{"formula": "In7N3As3Sb", "sg": "Imm2", "case": "-2.4% [001] uniaxial strain", "xc": "r2SCAN meta-GGA", "density of states within about 0.4 eV of the Fermi level [states/eV per atom]": 0.112, "energy relative to the unstrained cell [meV/atom]": 1.763, "uniaxial stress, positive in tension [GPa]": -0.914}
{"formula": "Ga6NPSb4", "sg": "Pmm2", "xc": "HSE06 hybrid DFT", "density of states within about 0.4 eV of the Fermi level [states/eV per atom]": 0.054}
{"formula": "NaSe", "sg": "P63/mmc", "case": "at the lattice parameters of NaS", "xc": "r²SCAN+D4", "density of states within about 0.4 eV of the Fermi level [states/eV per atom]": 0.359}
{"formula": "Sc2HfCo3", "sg": "P4/mmm", "xc": "r2SCAN meta-GGA", "density of states within about 0.4 eV of the Fermi level [states/eV per atom]": 0.381, "spin polarisation near the Fermi level [%]": 38.55, "highest zone-centre vibration of the computed cell [cm⁻¹]": 295.7, "largest spin moment on one atom [μB]": 1.139}
{"formula": "Pt3STeSe4", "sg": "P1", "xc": "rVV10", "density of states within about 0.4 eV of the Fermi level [states/eV per atom]": 0.297, "shear modulus (Hill average) [GPa]": 30.68, "Young's modulus (Hill average) [GPa]": 77.29, "highest zone-centre vibration of the computed cell [cm⁻¹]": 261.9, "energy of mixing from Pt3SSe5 and Pt3STe5 in the R3 structure [meV/atom]": 5.998, "Poisson's ratio (Hill average)": 0.260}
{"formula": "ordered Hf0.5Ti0.5Se2", "sg": "Pmn21", "case": "at the lattice parameters of HfTiS4", "xc": "WC", "density of states within about 0.4 eV of the Fermi level [states/eV per atom]": 0.342}
{"formula": "LiAu", "sg": "P4/nmm", "case": "superlattice with a 4 + 4 repeat", "xc": "HSE06 hybrid DFT", "density of states within about 0.4 eV of the Fermi level [states/eV per atom]": 0.275}
{"formula": "Nb3Fe2Pd", "sg": "P4/mmm", "xc": "r2SCAN meta-GGA", "density of states within about 0.4 eV of the Fermi level [states/eV per atom]": 0.856, "spin polarisation near the Fermi level [%]": 21.02, "largest spin moment on one atom [μB]": 1.847}
{"formula": "ZrMn4Cu", "sg": "F-43m", "xc": "AM05", "density of states within about 0.4 eV of the Fermi level [states/eV per atom]": 1.286}
{"formula": "Ga2Al5P4Bi3", "sg": "R3m", "xc": "TASK", "density of states within about 0.4 eV of the Fermi level [states/eV per atom]": 0.031}
{"formula": "MoZr3Nb2N6", "sg": "P-6m2", "xc": "HSE06 hybrid DFT", "density of states within about 0.4 eV of the Fermi level [states/eV per atom]": 0.330}
{"formula": "CoMn", "sg": "Pm-3m", "xc": "vdW-DF-cx", "density of states within about 0.4 eV of the Fermi level [states/eV per atom]": 0.919, "spin polarisation near the Fermi level [%]": 74.28, "largest spin moment on one atom [μB]": 2.799}